Calculations on the (001) surface of Y2NiAlO6 [P21/c] (ending in half a plane of O over NiAl, from the bulk band edges) with hybrid DFT (HSE06) yield an ionisation energy of 6.99 eV.
Calculations on Sr2MgRhO6(001) [I4/m, no. 87] (MgRhO4 termination above Sr2O2, from the bulk band edges) with hybrid DFT (HSE06) yield an ionisation energy of 6.72 eV.
Calculations on VB2O4(010) [C2/c, no. 15] (VO2 termination above 2 B, from the bulk band edges) with r2SCAN+U yield an ionisation energy of 4.63 eV.
Calculations on inverse perovskite Sr3GeO(110) [Pnma, no. 62] (a half layer of Sr4Ge2 termination above Sr, from the bulk band edges) with r2SCAN+rVV10 yield an ionisation energy of 2.40 eV.
With hybrid DFT (HSE06), we obtain for SrO2(111) [C2/c, no. 15] (O termination above Sr, O and O, from the bulk band edges) an ionisation energy of 4.84 eV.
With r2SCAN+rVV10, we obtain for Sb8Se3S9(001) [P-1, no. 2] (Se termination above S, 2 Sb, 2 S and 2 S, from the bulk band edges) an ionisation energy of 5.50 eV.
Calculations on HfGe2F8(001) [C2/m, no. 12] (Ge termination above F, from the bulk band edges) with r2SCAN+rVV10 yield an ionisation energy of 7.34 eV.
With r2SCAN+rVV10, we obtain for Bi3InSn2Se8(010) [C2/m, no. 12] (Bi3InSn2Se8 termination above Bi3InSn2Se8, from the bulk band edges) an ionisation energy of 5.16 eV.
With DFT (r2SCAN), we obtain for Al2S3(10-11) [R-3c, no. 167] (S termination above Al, S and Al, from the bulk band edges) an ionisation energy of 7.24 eV.
Calculations on the (110) surface of clinopyroxene ZnSiO3 [C2/c] (ending in O (out of SiO2) over SiO (out of SiO2) and O, from the bulk band edges) with hybrid DFT (HSE06) yield an ionisation energy of 9.93 eV.
Calculations on Y4CrOS6(110) [Pmn2_1, no. 31] (a half layer of Cr termination above 2 S, from the bulk band edges) with hybrid DFT (HSE06) yield an ionisation energy of 4.89 eV.
With hybrid DFT (HSE06), we obtain for B2AsP(110) [I-42d, no. 122] (B2AsP termination above B2AsP, from the bulk band edges) an ionisation energy of 5.72 eV.
With hybrid DFT (HSE06), we obtain for SrB4O7(010) [Pmn2_1, no. 31] (2 O termination above 2 B and SrO, from the bulk band edges) an ionisation energy of 7.86 eV.
With DFT (r2SCAN), we obtain for CsCeF5(010) [P2_1/c, no. 14] (2 Cs termination above 4 F, from the bulk band edges) an ionisation energy of 6.92 eV.
Calculations on C12H12Br3N2Sb(-111) [P-1, no. 2] (H (out of CH2) termination above H, a half layer of H, a half layer of H, CH (out of CH2) and C, from the bulk band edges) with hybrid DFT (HSE06) yield an ionisation energy of 5.79 eV.
Calculations on Co2B2O5(10-1) [P-1, no. 2] (O termination above CoB, from the bulk band edges) with hybrid DFT (HSE06) yield an ionisation energy of 6.57 eV.